First-principles data

compound	symmetry	case	theory	remark	result	lab value
SiSe2	#14	substitutional Be impurity at the Si site (site 2 of 2), 1 in every 8 substituted	r2SCAN+rVV10	-	substitutional energy 1.05 eV	-
PdAgSn4	#123	substitutional Pb impurity at the Sn site, 1 in every 16 substituted	PET-OMAD-S (machine-learned potential)	-	substitutional energy 0.28 eV	-
Al3PAsSb	#20	-	DFT-r2SCAN	-	theoretical largest gap near EF 1.535 eV; theoretical energy of the lowest unoccupied state relative to the highest occupied state 1.535 eV	-
reidite (ZrSiO4)	#88	substitutional La impurity at the Zr site, 1 in every 4 substituted	DFT-HSE06	doubtful: it includes the strain energy of another functional's geometry	substitutional energy 3.74 eV	-
(10-11)-oriented MgNi6Ge6 surface	#191	slab thickness = 3.8 Å	DFT-r2SCAN	-	E_surf 1.15 J m⁻²	-
α-PbO2-type GeO2	Pbcn	-	MACE-MPA-0 (machine-learned potential)	-	VRH shear modulus G 123.1 GPa; Hill Young's modulus EH 309.4 GPa; Poisson's ratio νH in the Hill approximation 0.257; vL (polycrystal) 7.879 km s⁻¹; aggregate shear-wave velocity VS 4.507 km s⁻¹; Debye temperature (elastic) 702.5 K	GeO2 (amorphous): Poisson's ratio = 0.192; GeO2 (amorphous, vitreous): Young's modulus = 43.3 GPa (298 K); GeO2 (rutile structure, P42/mnm): shear modulus = 150.8 GPa (298 K, isotropic average); GeO2 (rutile, P42/mnm): longitudinal speed of sound = 8.56 km/s (298 K), transverse speed of sound = 4.85 km/s (polycrystal), Debye temperature = 773.3 K (293 K, from elastic constants, Hill average of single-crystal elastic constants, ultrasonic pulse)
VW	#221	substitutional Zr impurity at the vanadium site, 1 in every 16 substituted	r2SCAN+SOC	-	N(E) within ~0.4 eV of EF 0.915 states/eV per atom	-
CoCu5Al	R3m	(11-20) surface, 3.8 Å film	MACE-MPA-0 (machine-learned potential)	-	E_surf 1.48 J m⁻²	-
CdHg6ZnSe8	#111	neutral Se-on-Hg antisite (site 3 of 3), 32 atoms per supercell	DFT-r2SCAN	-	average outward movement of the atoms coordinating the defect site 0.006 angstrom; greatest distance moved by any host atom 0.394 angstrom	-
Zn2Si2As3Sb	#5	substitutional Ge impurity at the Sb site, 1 in every 4 substituted	DFT-r2SCAN	doubtful	M_tot per cell 0.237 μB; highest spin moment of any atom 0.056 μB	-
Mg8LaZn4	#139	-	OFR2	doubtful	N(E) within ~0.4 eV of EF 0.348 states/eV per atom	-
Ti5CrC2N4	#1	neutral missing Ti atom (site 1 of 5), supercell size: 24 atoms, reference: pure elements	PET-OMat-S (machine-learned potential)	-	E_form 4.94 eV	-
Pt2In3	#164	substitutional Ir impurity at the Pt site, 1 in every 12 substituted	DFT-r2SCAN	-	substitutional energy 0.74 eV	-
Mg2SiO4	#164	substitutional Ru impurity at the Mg site (site 1 of 2), 1 in every 8 substituted	LAK	-	theoretical energy of the lowest unoccupied state relative to the highest occupied state 2.001 eV	-
MgMnCu2S4	I-42m	(100) surface, 8.0 Å film	DFT-r2SCAN	-	highest spin moment of any atom 4.158 μB	-
Rb2TiBrCl5	I4mm	-	DFT-r2SCAN	-	VRH shear modulus G 7.99 GPa; Hill Young's modulus EH 20.33 GPa; ΔE_mix vs. Fm-3m Rb2TiBr6 and Fm-3m Rb2TiCl6 2.568 meV atom⁻¹; Poisson's ratio νH in the Hill approximation 0.272; vL (polycrystal) 2.882 km s⁻¹; aggregate shear-wave velocity VS 1.612 km s⁻¹	-